Computed values

Within PET-OMat-S (machine-learned potential), Cl substituting for S in α-SnS (space group Pnma) (under +2.4% of biaxial strain in the (100) plane, 1 in 16) (remark: doubtful: it includes the strain energy of another functional's geometry) is found to have a substitution energy of -0.47 eV.
Pb substituting for Sb in ScGe2SbTe5 (space group P3m1) (1 in 4) was studied in DFT-LDA (remark: doubtful: it includes the strain energy of another functional's geometry), where its substitution energy equals -0.34 eV.